Simulation summary

* SnV (001) surface [I4/mmm], film 14.8 angstroms in thickness: BLYP work function 3.89 eV
* NiNbTi (010) surface [Ima2], film 6.1 angstroms in thickness: hybrid DFT (HSE06) work function 3.45 eV
* HfRu2Ge [Fm-3m], (110) surface, 4.4 Å film: r2SCAN+SOC work function 4.19 eV
* Sc2FeCo3, (10-10) film, about 8 Å thick (on the ordered crystal's own axes), with Nb for the outermost Sc: AM05 work function 4.02 eV
* AlAg5, thin film exposing the (10-10) face, t_film ≈ 9 Å, surface ∥ parent {11-20}_hex, Li replacing the outermost Ag: DFT (PBEsol) work function 2.91 eV
* SnHf5Sb2 (101) surface [I4/mcm], film 5.0 angstroms in thickness: DFT (r2SCAN) work function 4.26 eV
* MnRbP (100) surface [P4/nmm], film 13.4 angstroms in thickness: DFT (PBEsol) work function 2.54 eV
* Zr4GaSi [P4/mcc], (101) surface, 6.2 Å film: DFT (PBEsol) work function 3.52 eV